Calculated properties

According to r2SCAN+rVV10, Ba2SbS3 (Immm) has a nearest-neighbour bond length d(Sb–S) of 2.58 Å and a nearest-neighbour bond length d(Ba–S) of 3.11 Å. According to r²SCAN, MnP4 (C2/c) has a first-neighbor distance r(P–P) of 2.19 Å and a nearest-neighbour bond length d(Mn–P) of 2.23 Å. According to r²SCAN, TiFe12 (I4/mmm) has a first-neighbor distance r(Fe–Fe) of 2.36 Å and a nearest-neighbour bond length d(Ti–Fe) of 2.96 Å. At the r²SCAN level, LaMgReO6 (P312) shows a nearest-neighbour bond length d(Re–O) of 1.87 Å, a nearest-neighbour bond length d(Mg–O) of 2.05 Å and a nearest-neighbour bond length d(La–O) of 2.44 Å. According to r²SCAN, K3AuGe4 (Pmmn) has a first-neighbor distance r(Ge–Ge) of 2.54 Å, a nearest-neighbour bond length d(Au–Ge) of 2.60 Å and a nearest-neighbour bond length d(K–Au) of 3.27 Å. At the r2SCAN+rVV10 level, C19H12ClN3O (P-1) shows a nearest-neighbour bond length d(C–H) of 1.08 Å, a nearest-neighbour bond length d(C–O) of 1.22 Å, a nearest-neighbour bond length d(C–N) of 1.32 Å, a first-neighbor distance r(C–C) of 1.37 Å and a nearest-neighbour bond length d(C–Cl) of 1.74 Å. According to r²SCAN, Fe3Zn (P2/m) has a first-neighbor distance r(Fe–Fe) of 2.48 Å and a first-neighbor distance r(Zn–Zn) of 2.48 Å. According to r2SCAN+U, CaMnO3 (I4/mcm) has a nearest-neighbour bond length d(Mn–O) of 1.89 Å and a nearest-neighbour bond length d(Ca–O) of 2.38 Å. According to r²SCAN, LiRh2Zn3 (Cmmm) has a nearest-neighbour bond length d(Rh–Zn) of 2.51 Å and a nearest-neighbour bond length d(Li–Zn) of 2.58 Å. According to r²SCAN, CaAl11 (I41/amd) has a first-neighbor distance r(Al–Al) of 2.69 Å and a nearest-neighbour bond length d(Ca–Al) of 3.44 Å. At the r²SCAN level, LaMnRuC2 (I-4m2) shows a nearest-neighbour bond length d(Mn–C) of 2.07 Å, a nearest-neighbour bond length d(Ru–C) of 2.07 Å and a nearest-neighbour bond length d(La–C) of 3.04 Å. At the r²SCAN level, Pd3Pt4In2 (C2/m) shows a first-neighbor distance r(Pt–Pt) of 2.77 Å, a nearest-neighbour bond length d(Pd–In) of 2.78 Å, a nearest-neighbour bond length d(Pd–Pt) of 2.81 Å and a nearest-neighbour bond length d(Pt–In) of 2.81 Å. According to r²SCAN, La5Cu2Au (I4/mcm) has a first-neighbor distance r(Cu–Cu) of 2.49 Å, a nearest-neighbour bond length d(La–Cu) of 3.00 Å and a nearest-neighbour bond length d(La–Au) of 3.24 Å. At the r2SCAN+rVV10 level, BiNiSe (P3m1) shows a nearest-neighbour bond length d(Ni–Se) of 2.38 Å and a nearest-neighbour bond length d(Bi–Ni) of 2.64 Å. At the r²SCAN level, LaPdSbH (P3m1) shows a nearest-neighbour bond length d(Pd–H) of 1.74 Å, a nearest-neighbour bond length d(La–H) of 2.66 Å and a nearest-neighbour bond length d(Pd–Sb) of 2.67 Å. At the r²SCAN level, Ni15Al4Sb (P4/mmm) shows a nearest-neighbour bond length d(Ni–Al) of 2.48 Å, a first-neighbor distance r(Ni–Ni) of 2.48 Å and a nearest-neighbour bond length d(Ni–Sb) of 2.52 Å.